PBEsol on HSE06 geometries gives a complex of Zr at the Hf position and N at the O position in monoclinic HfO2 (charge +2, spin 1/2, on the O site with 3 Hf at a mean 2.08 Å, about C1 symmetry, nucleus: Hf with 7 O at 2.06 to 2.28 Å, 3.09 Å from the atom with the most spin) a ∫(ρ↑ − ρ↓) dV over the atom's Voronoi cell of 0.007 electrons.